According to PBE0-D3(BJ)//ωB97X-D3(BJ), gaseous AlMe(NCO) (name: (isocyanato)(methyl)aluminium) (remark: not checked against measurements) has a vertical ionization energy of 7.80 eV, an adiabatic ionization energy of 6.91 eV, a vertical electron affinity of 1.07 eV, an adiabatic electron affinity of 1.44 eV and an anion vertical detachment energy of 1.79 eV.
At the ωB97M-V//ωB97X-D3(BJ) level, gaseous Rh(NH2)(OAc)2 (name: bis(acetato)(amido)rhodium) (remark: not checked against measurements; far from the other functionals) shows a vertical ionization energy of 8.58 eV.
At the r2SCAN-D4//ωB97X-D3(BJ) level, gaseous GeEt3Cl (name: chlorotriethylgermane) (remark: not checked against measurements) shows a vertical ionization energy of 9.11 eV and an adiabatic ionization energy of 8.52 eV.
According to r2SCAN-D4//ωB97X-D3(BJ), gaseous Mo(OAc)3 (name: tris(acetato)molybdenum) (remark: not checked against measurements) has a vertical ionization energy of 7.77 eV, an adiabatic ionization energy of 6.96 eV, an adiabatic electron affinity of 0.59 eV and an anion vertical detachment energy of 2.83 eV.